Simulation summary

Calculations on Sn$_2$RhLa$_4$ (space group P2$_1$/m, No. 11) with r2SCAN yield an electrons per atom (filled shells, La 5d) of 2.0, a band centre from the Fermi level (filled shells, La 5d) of -1.74 eV, an electrons per atom (filled shells, La 4f) of 0.2, a band centre from the Fermi level (filled shells, La 4f) of -1.60 eV, an electrons per atom (filled shells, Rh 4d) of 8.2 and a band centre from the Fermi level (filled shells, Rh 4d) of -2.91 eV.
Calculations on C$_{24}$H$_{22}$Mn$_3$N$_{28}$ (space group C2, No. 5) with r²SCAN+rVV10 yield an electrons per atom (filled shells, H 1s) of 0.6 and a band centre from the valence band top (filled shells, H 1s) of -7.56 eV.
Calculations on TiLu$_2$O$_5$ (space group Pnma, No. 62) with r2SCAN yield an electrons per atom (filled shells, Lu 5d) of 1.2, a band centre from the valence band top (filled shells, Lu 5d) of -2.74 eV, an electrons per atom (filled shells, Lu 4f) of 14, a band centre from the valence band top (filled shells, Lu 4f) of -1.74 eV, an electrons per atom (filled shells, Ti 3d) of 2.0 and a band centre from the valence band top (filled shells, Ti 3d) of -3.30 eV.
With r2SCAN, we obtain for CuYOTe (space group P4/nmm, No. 129) an electrons per atom (filled shells, Te 5s) of 1.7, a band centre from the valence band top (filled shells, Te 5s) of -11.91 eV, an electrons per atom (filled shells, Te 5p) of 4.8 and a band centre from the valence band top (filled shells, Te 5p) of -3.42 eV.
Calculations on GaReSi (space group P4/nmm, No. 129) with r2SCAN yield an electrons per atom (filled shells, Si 3p) of 2.6 and a band centre from the valence band top (filled shells, Si 3p) of -5.15 eV.
Calculations on Ce5Ta2O12 (space group C2/m) with r²SCAN+U yield an electrons per atom (filled shells, Ce 5d) of 1.1, a band centre from the valence band top (filled shells, Ce 5d) of -5.01 eV, an electrons per atom (filled shells, Ce 4f) of 1.2, a band centre from the valence band top (filled shells, Ce 4f) of -0.54 eV, an electrons per atom (filled shells, Ta 5d) of 2.5 and a band centre from the valence band top (filled shells, Ta 5d) of -6.04 eV.
Calculations on Pt$_2$NiSe$_4$ (space group Fd$\bar{3}$m, No. 227) with r2SCAN yield an electrons per atom (filled shells, Ni 3d) of 8.9, a band centre from the Fermi level (filled shells, Ni 3d) of -1.64 eV, an electrons per atom (filled shells, Pt 5d) of 8.5, a band centre from the Fermi level (filled shells, Pt 5d) of -4.40 eV, an electrons per atom (filled shells, Se 4p) of 4.4 and a band centre from the Fermi level (filled shells, Se 4p) of -4.55 eV.
With r2SCAN, we obtain for RhTi$_6$Se$_2$ (space group P$\bar{6}$2m, No. 189) an electrons per atom (filled shells, Ti 3d) of 3.0, a band centre from the Fermi level (filled shells, Ti 3d) of -1.67 eV, an electrons per atom (filled shells, Rh 4d) of 8.2, a band centre from the Fermi level (filled shells, Rh 4d) of -3.68 eV, an electrons per atom (filled shells, Se 4p) of 4.5 and a band centre from the Fermi level (filled shells, Se 4p) of -5.86 eV.
Calculations on Zr6WGa2 (space group P-62m) with r2SCAN yield an electrons per atom (filled shells, Zr 4d) of 3.0, a band centre from the Fermi level (filled shells, Zr 4d) of -1.56 eV, an electrons per atom (filled shells, W 5d) of 5.1, a band centre from the Fermi level (filled shells, W 5d) of -2.07 eV, an electrons per atom (filled shells, Ga 4s) of 1.2 and a band centre from the Fermi level (filled shells, Ga 4s) of -6.39 eV.
Calculations on GdKRb$_2$I$_6$ (space group C2, No. 5) with r²SCAN+rVV10 yield an electrons per atom (filled shells, Rb 4p) of 6.0, a band centre from the valence band top (filled shells, Rb 4p) of -9.66 eV, an electrons per atom (filled shells, K 3p) of 6.0, a band centre from the valence band top (filled shells, K 3p) of -12.73 eV, an electrons per atom (filled shells, Gd 5d) of 1.8 and an electrons per atom (filled shells, Gd 4f) of 7.1.
With r2SCAN, we obtain for Pt$_2$YLiGe$_2$ (space group P$\bar{3}$m1, No. 164) an electrons per atom (filled shells, Y 4d) of 2.0, a band centre from the Fermi level (filled shells, Y 4d) of -2.76 eV, an electrons per atom (filled shells, Pt 5d) of 9.0, a band centre from the Fermi level (filled shells, Pt 5d) of -3.79 eV, an electrons per atom (filled shells, Ge 4s) of 1.4 and a band centre from the Fermi level (filled shells, Ge 4s) of -9.25 eV.
With r²SCAN+rVV10, we obtain for Ta$_2$Cu$_3$Cs$_3$S$_8$ (space group C2, No. 5) an electrons per atom (filled shells, Cs 5p) of 6.0, a band centre from the valence band top (filled shells, Cs 5p) of -8.11 eV, an electrons per atom (filled shells, Cu 3d) of 9.7, a band centre from the valence band top (filled shells, Cu 3d) of -1.88 eV, an electrons per atom (filled shells, Ta 5d) of 3.8 and an electrons per atom (filled shells, S 3p) of 4.8.